Within r2SCAN+rVV10, the band of the symmetric Si-N stretch of N bonded to two C and Si (mixed with the symmetric N-C stretch of CH3 bonded to N; one mode per cell) at the reacting site after the step O-SiMe3* + SiH(NMe2)3 → O-SiH(NMe2)2* + SiMe3(NMe2) (earlier: SiMe3(NMe2) binds at O-H and loses NMe2 as HNMe2) on α-cristobalite SiO2(101) with 4.9 single silanols per nm² (1.6 nm² cell) (remark: not checked against measurements; the product may have lower forms) is found to have an infrared intensity (per cell, field normal to the surface) of 0.1 km/mol.
Within PBEsol, a substitutional nickel impurity (Ni$_{Fe}$) in bcc Fe (Im$\bar{3}$m) (remark: the same calculation in RPBE missed its lab check) is found to have an isotropic principal value of the elastic dipole (positive if it expands the crystal) of 1.6 eV.
an unsupported 6-cation-layer (001) slab cleaved from ferroelectric o-ZrO$_{2}$ (Pca21) (polarization along c, 1×2 surface cell, positive and negative polar surfaces bearing 2 OH⁻ and 2 H⁺ respectively, Ca-doped (1 on Zr sites, with 1 O vacancy, per 53 Å² cell), dopants in the surface cation layer on the positive side) was studied in one-shot HSE06 on r2SCAN+rVV10 orbitals and geometries (remark: the same calculation in r2SCAN+rVV10 missed its lab check; the doped film is only metastable; includes a rearrangement of a face with the dopants in the middle), where its segregation energy from the film's middle (negative if favorable) equals -0.345 eV per Ca.
Within r2SCAN-D4/SMD//B3LYP-D4, the aqueous etch step in which H2O cleaves the Ge-Ge bond of Ge(GeH$_{3}$)$_{3}$-GeH$_{3}$ (cluster model of Ge) with assistance from H$_{3}$PO$_{4}$ (direct reaction in 1 M etchant without forming an adduct, 3 extra explicit solvent waters) (remark: this method missed its lab check; the change with temperature is unreliable; ωB97M-V's barriers for Ge and SiGe are far above those from measured etch rates) is found to have a log10 of the Eyring rate per bond in s⁻¹ (80 °C, 1 mol/L of etchant) of -15.6 and a log10 of the Eyring rate per bond in s⁻¹ (160 °C, 1 mol/L of etchant) of -12.1.
a Ge dangling bond (backed by two Si and one Ge) near the interface of SiO2 on relaxed Si0.25Ge0.75(001) (0.9 Å into the Si0.25Ge0.75 from interface 1, total charge -1, reaction: Ge-H + H in a bond of the channel → bare Ge + H2) was studied in r2SCAN (remark: one path at one site in one model; the bonds that change differ from those named; the same calculation in HSE06 missed its lab check), where its forward barrier equals 0.40 eV, its reverse barrier equals 0.81 eV and its reaction energy (final less initial state) equals -0.40 eV.
Within r2SCAN+rVV10, the reaction C2H5* → C2H5(g) (desorption of a radical) at a surface Ga atom on mixed-dimer (2×4) reconstruction of otherwise bare GaP(001) (one P neighbor left uncapped, A$_{cell}$ = 2.36 nm²) (remark: not checked against measurements) is found to have a desorption energy of 1.18 eV.
Within CCSD(T)//ωB97X-D3(BJ), the gas-phase dissociative ionization e⁻ + AsMe2(NEtMe) → AsMe2 + NEtMe⁺ (rearranged) + 2 e⁻ (remark: not checked against measurements) is found to have a thermochemical threshold energy at 0 K of 7.70 eV.
the third intermediate in the aqueous cleavage of the Si-P bond of SiH2(OH)-PH2 (a cluster model of phosphorus-doped silicon) by HF with H3O⁺ (3 further explicit waters, etchant at 1 mol/L, its parts already together, associative path; at this point: adduct) was studied in B3LYP-D4/C-PCM, where its Si-P distance (bond to the leaving group) equals 2.639 Å, its Si-F distance (new bond) equals 1.686 Å and its angle between the new bond and the bond to the leaving group equals 88 degrees.
Within binary-encounter-Bethe (BEB) theory on G0W0 levels//ωB97X-D3(BJ), gaseous MoF5(SMe) (name: pentafluoro(methanethiolato)molybdenum) (remark: not checked against measurements) is found to have a peak total electron-impact ionization cross section of 16.3 Å² and an electron energy at the peak of the ionization cross section of 98 eV.
crystalline InGaZnO$_{4}$ (R3m) at a substitutional V doping level of 1.4×10²¹/cm³ (In-site fraction 11.1%) (crystal with separate Ga and Zn layers, neutral dopants in a periodic supercell, undoped r2SCAN lattice parameters, C$_{s}$ site symmetry, without SOC) was studied in HSE06 on r2SCAN geometries (remark: not checked against measurements; another form is close in energy, and other methods may prefer it; the relaxation didn't fully converge), where its mean energy of the lowest majority-spin V d level in the conduction band (above the valence band edge) equals 4.39 eV, its bottom of the lowest majority-spin V d level in the conduction band (above the valence band edge) equals 4.36 eV, its top of the lowest majority-spin V d level in the conduction band (above the valence band edge) equals 4.42 eV, its filling of the lowest majority-spin V d level in the conduction band equals 0.0 % and its share on V of the lowest majority-spin V d level in the conduction band equals 86 %.
An O atom (bonded to 1 Ga and 2 Zn at 1.83 to 1.95 Å) in amorphous Ga-Zn-O with Ga:Zn = 1:2 (quenched, defect-free, sample ID 6) was studied in HSE06 on r2SCAN geometries (remark: such values missed their lab check; a learned potential made the glass; the sign means little, as η is near 1), where its quadrupole coupling C_Q of ¹⁷O equals 4.55 MHz.
Within ωB97M-V/SMD//B3LYP-D4 with 12 explicit outer waters, aqueous [Ba(NH3)(OH)(H2O)5]⁺ (capped octahedral, singlet) is found to have a total intrinsic atomic orbital charge on the outer waters of 0.19 e.
The reaction In (second layer) + Ge (top layer) → In (top layer) + Ge (second layer) (direct exchange between the top two layers; the two bonded atoms swap places directly, with no adatom or vacancy to help) on 2×1-reconstructed clean Ge(001) (periodic surface cell, 2.56 nm²) was studied in r2SCAN+rVV10 (remark: not checked against measurements; the reference surface relaxed to a lower form), where its activation barrier equals 0.86 eV.
an excess helium atom in a-Ru$_{50}$Ta$_{50}$ (in one cell, at the highest saddle of the easiest endless path, with nearby atoms Ta 1.81, Ta 2.08, Ru 2.27 Å away) was studied in r2SCAN (remark: a learned potential made the glass; no mode is imaginary here, as the unstable one also moves the host), where its vibrational frequency of He in the fixed host (lowest of three modes) equals 349 cm⁻¹, its vibrational frequency of He in the fixed host (middle of three modes) equals 502 cm⁻¹ and its vibrational frequency of He in the fixed host (highest of three modes) equals 817 cm⁻¹.
Within r2SCAN+rVV10, zinc blende Al0.67Sc0.33N with Ca on 4.17% of the cation sites and Hf on 4.17% of the cation sites (stress-free, one quasi-random Al28Sc16Hf2Ca2N48 cell) is found to have a mean Bader charge of Al of 2.48 e, a mean Bader charge of Sc of 1.86 e, a mean Bader charge of Ca of 1.42 e, a mean Bader charge of Hf of 2.29 e and a mean Bader charge of N of -2.22 e.
the reaction SiClF3* → SiClF2* + F* on Si/Ti-terminated Ti5Si3(0001) was studied in rev-vdW-DF2 (remark: this method missed its lab check; the program warned about an electronic state; the barrier may be too low, as DFT didn't follow the whole path), where its activation barrier from the adsorbed reactant equals 0.12 eV and its energy of the transition state relative to the gas-phase reactant equals -1.73 eV.